Au_Ag (site 4 of 7) in intermetallic Pd3Ag13 in Amm2, orthorhombic (1 in 26) was studied in r²SCAN, where its a-axis length equals 8.203 Å, its b equals 7.952 Å, its length of lattice vector c equals 8.221 Å, its doped-site bond distance d_avg, averaged over the 12 nearest neighbours equals 2.883 Å and its atomic volume change ΔΩ/Ω_0 equals 0.048 %.